NaCl-type AmO: theory against experiment

Density: calculated: DFT (r2SCAN) 13.43 g/cm³ | lab: 13.397 g/cm³ (fcc)